Computed values

We ran HSE06 on cobalt at an interstitial site in a-O0.6667Hf0.3333 (remark: this method failed its lab check; a learned potential made the glass; the carrier often lies away from the defect) and found that its σ[ε(+4/+3)] over sites, level referenced to the VBM is 0.71 eV and its σ[ε(+4/+2)] over sites, level referenced to the VBM is 0.32 eV.
When a nitrogen vacancy in a-Si0.4N0.4O0.2 is calculated with HSE06 (remark: this method failed its lab check in oxides; a learned potential made the glass), the σ[ε(+1/0)] over sites, level referenced to the VBM is 0.47 eV.
When Ni on Si's site in amorphous La2Si2O7 is calculated with HSE06 (remark: this method failed its lab check; a learned potential made the glass), the σ[ε(-1/-2)] over sites, level referenced to the VBM is 0.39 eV and the σ[ε(-2/-3)] over sites, level referenced to the VBM is 0.40 eV.
We ran HSE06 on platinum at an interstitial site in a-O0.6667Ti0.3333 (remark: this method failed its lab check; a learned potential made the glass) and found that its σ[ε(+4/+3)] over sites, level referenced to the VBM is 0.51 eV and its σ[ε(+4/+2)] over sites, level referenced to the VBM is 0.27 eV.